Simulation summary

compound; space group; method; result
YSnSbO6; Pna2_1; a calculation of effective masses (r²SCAN on HSE06's structure, without spin-orbit coupling); depth of the highest opposite-spin valence state below the valence band maximum 0.00 eV
Mg2ScSbO6; R3; a calculation of effective masses (r²SCAN on HSE06's structure, without spin-orbit coupling); depth of the highest opposite-spin valence state below the valence band maximum 0.00 eV
KLiCd3O4; Cm; a calculation of effective masses (r²SCAN on HSE06's structure, without spin-orbit coupling); "depth of the highest opposite-spin valence state below the valence band maximum 0.00 eV; r2SCAN mean effective mass m* of the heavier carrier type 3.04 m_e"
elpasolite K2NaAlH6; -; a calculation of effective masses (r²SCAN on HSE06's structure, without spin-orbit coupling); "depth of the highest opposite-spin valence state below the valence band maximum 0.00 eV; r2SCAN mean effective mass m* of the heavier carrier type 1.08 m_e"
ordered Ba0.5Ca0.5SnO3; Pmc2_1; a calculation of effective masses (r²SCAN on HSE06's structure, without spin-orbit coupling); depth of the highest opposite-spin valence state below the valence band maximum 0.00 eV
KNbN2; Pbca; a calculation of effective masses (r²SCAN on HSE06's structure, without spin-orbit coupling); depth of the highest opposite-spin valence state below the valence band maximum 0.00 eV
Li2GeTeO6; R3; a calculation of effective masses (r²SCAN on HSE06's structure, without spin-orbit coupling); depth of the highest opposite-spin valence state below the valence band maximum 0.00 eV
mercuric bromoiodide (HgIBr); P4_2mc; r²SCAN+D4; depth of the highest opposite-spin valence state below the valence band maximum 0.00 eV
K2RuSnH6; Fm-3m; a calculation of effective masses (r²SCAN on HSE06's structure, without spin-orbit coupling); "depth of the highest opposite-spin valence state below the valence band maximum 0.00 eV; r2SCAN mean effective mass m* of the heavier carrier type 0.52 m_e"
Sr3SnSeS3; Pmn2_1; a calculation of effective masses (r²SCAN on HSE06's structure, without spin-orbit coupling); "depth of the highest opposite-spin valence state below the valence band maximum 0.00 eV; r2SCAN mean effective mass m* of the heavier carrier type 0.22 m_e"
hexagonal delafossite YCuO2; -; a calculation of effective masses (r²SCAN on HSE06's structure, without spin-orbit coupling); depth of the highest opposite-spin valence state below the valence band maximum 0.00 eV
IrPS; Pca2_1; a calculation of effective masses (r²SCAN on HSE06's structure, without spin-orbit coupling); depth of the highest opposite-spin valence state below the valence band maximum 0.00 eV
double perovskite Sr2AlSbO6; -; a calculation of effective masses (r²SCAN on HSE06's structure, without spin-orbit coupling); depth of the highest opposite-spin valence state below the valence band maximum 0.00 eV
AgCuS; Cmcm; a calculation of effective masses (r²SCAN on HSE06's structure, without spin-orbit coupling); "depth of the highest opposite-spin valence state below the valence band maximum 0.00 eV; r2SCAN mean effective mass m* of the heavier carrier type 0.60 m_e"
YZnAsO; P4/nmm; a calculation of effective masses (r²SCAN on HSE06's structure, without spin-orbit coupling); "depth of the highest opposite-spin valence state below the valence band maximum 0.00 eV; r2SCAN mean effective mass m* of the heavier carrier type 0.88 m_e"
ZrSe2S; P2_1/m; a calculation of effective masses (r²SCAN on HSE06+D3's structure, without spin-orbit coupling); depth of the highest opposite-spin valence state below the valence band maximum 0.00 eV